formula & symmetry & system & theory & (+1/+2) level relative to the valence band maximum [eV] & (+1/+2) level's depth below the conduction band minimum [eV] & (0/+1) level relative to the valence band maximum [eV] & (0/+1) level's depth below the conduction band minimum [eV] \\
\hline
CdPdF6 & R-3 & Pd on Cd's site & DD-RSH-CAM & 1.81 & 5.47 & 3.14 & 4.13 \\